Computed values

WCu₃ (#1) / DFT-r2SCAN / net magnetic moment μ 0.00 μB/atom
Li6MgV3O3H6F23 (R3) / DFT-HSE06 / net magnetic moment μ 0.00 μB/atom
cubic Sr2Si (Fm-3m) / DFT-r2SCAN / net magnetic moment μ 0.00 μB/atom
NiAuTe (#9) / r2SCAN+rVV10 / net magnetic moment μ 0.00 μB/atom
TaReB (#63) / DFT-r2SCAN / net magnetic moment μ 0.00 μB/atom
CrTi₂O₆ (#109) / r2SCAN+U (remark: the magnetic order is undecided) / net magnetic moment μ 0.22 μB/atom
LaVMn₂ (#13) / DFT-r2SCAN / net magnetic moment μ 0.06 μB/atom
Ti2MoCr (Cmmm) / DFT-r2SCAN / net magnetic moment μ 0.00 μB/atom
HfZr₂C (#20) / DFT-r2SCAN / net magnetic moment μ 0.00 μB/atom
Fe2SeS2 (P-1) / r2SCAN+rVV10 / net magnetic moment μ 0.09 μB/atom
NaScGaZr₂N₅ (#160) / DFT-r2SCAN / net magnetic moment μ 0.00 μB/atom
CaMn(PO4)2 (C2/m) / r2SCAN+U / net magnetic moment μ 0.00 μB/atom